Calculated properties

1. Ti2W2CoPt3Si8 (space group C2/m), P = 8 GPa: GGA-PBEsol lattice constant a 9.302 Å, lattice constant b 6.703 Å, lattice constant c 8.335 Å, density 10.21 g/cm³, mean distance to the nearest neighbour 2.403 Å, shortest distance from Pt to its first shell of neighbours 2.424 Å